Al2CrO5 (C2/c) | r2SCAN+U | rms vibrational amplitude of O in the a direction at 298 K 0.064 Å | rms displacement of O along the b axis at 298 K 0.060 Å | root-mean-square displacement of oxygen along the c axis at 298 K 0.063 Å
CdAlAsSe (R3m, No. 160) | r2SCAN+rVV10 | root-mean-square displacement of selenium along the c axis at 298 K 0.096 Å | rms displacement of Se perpendicular to c at 298 K 0.121 Å
Na2PdP2O7 (C2/c) | r2SCAN | rms vibrational amplitude of P in the a direction at 298 K 0.086 Å | rms displacement of P along the b axis at 298 K 0.082 Å | root-mean-square displacement of phosphorus along the c axis at 298 K 0.090 Å | rms vibrational amplitude of O in the a direction at 298 K 0.106 Å | rms displacement of O along the b axis at 298 K 0.113 Å | root-mean-square displacement of oxygen along the c axis at 298 K 0.118 Å
La5B4N9 (Pbcm, No. 57) | r2SCAN | rms vibrational amplitude of N in the a direction at 298 K 0.078 Å | rms displacement of N along the b axis at 298 K 0.089 Å | root-mean-square displacement of nitrogen along the c axis at 298 K 0.095 Å
ZnPd2PtO6 (Cmmm, No. 65) | r2SCAN | rms vibrational amplitude of Zn in the a direction at 298 K 0.119 Å | rms displacement of Zn along the b axis at 298 K 0.085 Å | root-mean-square displacement of zinc along the c axis at 298 K 0.078 Å | rms vibrational amplitude of Pd in the a direction at 298 K 0.051 Å | rms displacement of Pd along the b axis at 298 K 0.054 Å | root-mean-square displacement of palladium along the c axis at 298 K 0.056 Å
MgAsS3 (C2/m, No. 12) | r2SCAN+rVV10 | rms vibrational amplitude of Mg in the a direction at 298 K 0.101 Å | rms displacement of Mg along the b axis at 298 K 0.103 Å | root-mean-square displacement of magnesium along the c axis at 298 K 0.145 Å | rms vibrational amplitude of As in the a direction at 298 K 0.083 Å | rms displacement of As along the b axis at 298 K 0.085 Å | root-mean-square displacement of arsenic along the c axis at 298 K 0.113 Å
Ta2Co2AlSb (I-42d, No. 122) | r2SCAN | root-mean-square displacement of antimony along the c axis at 298 K 0.058 Å | rms displacement of Sb perpendicular to c at 298 K 0.055 Å
Cu3VTe2S2 (Cmm2, No. 35) | r2SCAN | rms vibrational amplitude of Cu in the a direction at 298 K 0.110 Å | rms displacement of Cu along the b axis at 298 K 0.116 Å | root-mean-square displacement of copper along the c axis at 298 K 0.116 Å | rms vibrational amplitude of V in the a direction at 298 K 0.079 Å | rms displacement of V along the b axis at 298 K 0.084 Å | root-mean-square displacement of vanadium along the c axis at 298 K 0.085 Å
MgIn2GeN4 (I-42m, No. 121) | r2SCAN | root-mean-square displacement of nitrogen along the c axis at 298 K 0.074 Å | rms displacement of N perpendicular to c at 298 K 0.070 Å
MgMnTeO6 (P-31c) | r2SCAN+U | root-mean-square displacement of oxygen along the c axis at 298 K 0.074 Å | rms displacement of O perpendicular to c at 298 K 0.070 Å
Ba2SrSc2O6 (I4/mmm, No. 139) | r2SCAN | root-mean-square displacement of barium along the c axis at 298 K 0.081 Å | rms displacement of Ba perpendicular to c at 298 K 0.085 Å | root-mean-square displacement of strontium along the c axis at 298 K 0.077 Å | rms displacement of Sr perpendicular to c at 298 K 0.075 Å | root-mean-square displacement of scandium along the c axis at 298 K 0.071 Å | rms displacement of Sc perpendicular to c at 298 K 0.065 Å
TiRhSi (Pnma, No. 62) | r2SCAN | rms vibrational amplitude of Ti in the a direction at 298 K 0.069 Å | rms displacement of Ti along the b axis at 298 K 0.085 Å | root-mean-square displacement of titanium along the c axis at 298 K 0.072 Å | rms vibrational amplitude of Rh in the a direction at 298 K 0.063 Å | rms displacement of Rh along the b axis at 298 K 0.060 Å | root-mean-square displacement of rhodium along the c axis at 298 K 0.064 Å